[scalar-relativistic r2SCAN] isolated neutral Os–Ir atom pair, Ir → Os (at rest), vs. E_lab, classical scattering on the repulsive part of V(r), lowest state found (remark: not checked against measurements): Sn at 201 eV = 521 eV Å², Sn at 603 eV = 1090 eV Å², Sn at 2010 eV = 2220 eV Å², Sn at 6031 eV = 3940 eV Å²